Calculated properties

When N_O defect near the interface between amorphous HfO$_{2}$ and the amorphous InGaZn$_{4}$O$_{7}$ beneath it (4.0 Å into the amorphous InGaZn4O7 from interface 2, at a site bonded to 1 Ga + 2 Zn) is calculated with TASK (remark: one site in one model; the glass itself may hold the carrier; not converged with the cell's size; the same calculation in HSE06 missed its lab check), the E(+2/0) − E$_{V}$, with E$_{V}$ of amorphous InGaZn$_{4}$O$_{7}$ is 0.93 eV and the E(0/-1) − E$_{V}$, with E$_{V}$ of amorphous InGaZn$_{4}$O$_{7}$ is 1.42 eV.

When Cu at the C position (Cu$_{C}$) in 4H-carborundum (4H polytype, quasi-cubic (k) C site, charge +3, Cu relaxed off the site) is calculated with r2SCAN + T-matrix (remark: not checked against measurements; the defect's scattering is probably a little low; a charged defect's resonance can depend on the cell's size), the first (lowest) phonon-scattering resonance frequency, from phase shifts, whether sharp or broad is 3.2 THz.

When the etch step (*Ge)(*GeH)2Ge• + CF3I(g) → (*Ge)(*GeH)2GeI + CF3(g) (the dangling bond taking I from CF3I) on hydrogen-terminated germanium (110) with one Ge-H bond per top-layer atom (1.36 nm² cell) is calculated with RPBE//r2SCAN+rVV10 (remark: r2SCAN+rVV10 missed its lab check on barriers; no saddle was found; semilocal DFT tends to lower or remove radicals' barriers; the barrier from the intact adsorbed state is unknown), the effective activation energy E$_{a}$,eff (largest rise from any state to any subsequent state, desorption included) is 0.09 eV.

When the N-vacancy pair (N$_{P}$–Vac$_{Ga}$) in 3C-gallium monophosphide (charge -1, C3v symmetry, local vibrational mode: the 2nd highest of 2, in a phonon gap) is calculated with RPBE at r2SCAN's lattice (remark: its lab check passed, but had no case like this; the cell may be too small), the vibrational wavenumber in the harmonic approximation using a cell with 64 sites and a single k point is 291 1/cm.

When Ca on Ga's site in zinc-blende GaAs (F-43m) (in its lowest form at each charge) is calculated with DD-r2SCAN, the V$_{rel}$ (q = -1, E$_{F}$ = VBM) is 21.4 Å^3, the V$_{rel}$ (q = -1, E$_{F}$ = CBM) is 3.1 Å^3, the dE_f/dε_∥ ((001) biaxial strain, tension positive, charge state -1, E$_{F}$ = E$_{VBM}$) is -115 meV/% and the linear coefficient of E$_{f}$(ε) for uniaxial stress in the [110] direction, ε > 0 in tension, charge state -1, ε$_{F}$ at the VBM is -56 meV/%.

When the adsorbed product of the step O-H* + Ir(MeCp)(chd) → O-Ir(chd)* + MeCpH (chd = 1,3-cyclohexadiene) on SiO$_{2}$(101) (α-cristobalite, single SiOH: 4.9 nm⁻²) (coverage 0.61 per nm²) is calculated with r2SCAN on r2SCAN+rVV10 geometries (remark: the product may have lower forms), the adsorbate-induced vacuum level shift relative to the adsorbate-free surface is -0.52 eV.

When Hf on Al's site next to interstitial H in wurtzite AlN (P63mc) (charge -1, spin 1/2, about C1 symmetry, nucleus: Al with 4 N at 1.87 to 1.90 Å, 5.25 Å from the atom with the most spin) is calculated with PBEsol on HSE06 geometries (remark: rough, as it's sensitive to the k-mesh; the isotropic part lacks core polarization), the isotropic hyperfine parameter a for ²⁷Al is 40.8 MHz and the axial part b of the aluminum-27 hyperfine interaction (A∥ = A$_{iso}$ + 2b) is 0.98 MHz.

When an ordered monolayer of the carboxylic acid C12H24O3 (R-COOH → RCOO* + ½ H2, R = 11-hydroxyundecyl) on bare Ir(111) (5.24 molecules per nm², 1 per cell) is calculated with rev-vdW-DF2, the count of tail torsion angles in the gauche state is 0 per cell, the mean number of surface anchoring bonds is 2 per molecule and the average adsorbate–substrate bond length d(O–Ir) is 2.12 Å.

When W on Al's site at the 1/2⟨110⟩ 60° dislocation in Al (Fm-3m) (Burgers vector 1/2⟨110⟩, line along ⟨110⟩, glide plane (111), one defect per 8.5 Å of line) is calculated with PBEsol, the W nearest-neighbour distance in bulk is 2.77 Å and the Löwdin atomic charge on W (bulk) is 0.05 e.

When Si at the Ta position (Si$_{Ta}$) in Ta$_{4}$N$_{3}$ (I4/mmm) (vacancy-ordered rock-salt structure, the lowest of the inequivalent sites) is calculated with optB86b-vdW on r2SCAN geometries (remark: not checked against measurements), the solution energy of Si relative to bulk Si and bulk Ta is 2.40 eV.

When an In atom (bonded to 6 O; 3.40 Å from the defect) at interstitial H (charge +1; as a hydroxyl; nearest metals Ga at 2.4 Å, In at 2.6 Å, In at 2.7 Å, In at 3.4 Å and In at 3.6 Å) in amorphous indium-gallium oxide (3:1 In:Ga) is calculated with r2SCAN (remark: not checked against measurements; a learned potential made the glass; without the cell's charged background, about 0.2 eV higher per unit of positive charge; with the core hole its sign may differ), the ΔE$_{B}$(In 1s, initial state) with respect to the pristine-film In average is 0.10 eV and the initial-state chemical shift of the In 1s XPS binding energy from the same atom's defect-free value is 0.06 eV.

We ran r2SCAN+rVV10 on a short-circuited IrO$_{2}$(100)/Hf$_{0.5}$Zr$_{0.5}$O$_{2}$(001)/IrO$_{2}$(100) capacitor with a polar Pca2_1 film and O-terminated electrodes (8 cation planes thick, ordered alloy, rutile IrO2 strained to fit the film, abrupt single-domain model, polarization counted from cubic fluorite, with 1 O added for each outermost cation at its top interface, polarized toward the top interface) (remark: not checked against measurements) and found that its out-of-plane strain at the film center relative to bulk with the same in-plane lattice parameters is -0.7 % and its average out-of-plane polar displacement of cations relative to anions in the bulk is 0.29 Å.